Task: estimate the r2SCAN+rVV10 result for Fe7Co4Ni3 [P4/mmm] (at 16 GPa).
Answer: net moment 2.11 μB/atom

Q: What does vdW-DF-C09 give for KLaTiNbO6 [F-43m] (on the lattice of KLaZrNbO6)?
A: The density of states within about 0.2 eV of the Fermi level is 0.241 states/eV per atom.

Task: estimate the DFT (LDA) result for a 2D form of Pt3S3Te2Se (+1% biaxial strain in its plane) (remark: doubtful).
Answer: ionization energy 5.24 eV

Task: estimate the DFT (LDA) result for Cr5Te8 [C2/m] (+1% biaxial strain in the (001) plane).
Answer: longest distance from Cr to its first shell of neighbours 2.791 Å and strain normal to the (001) plane -0.675 %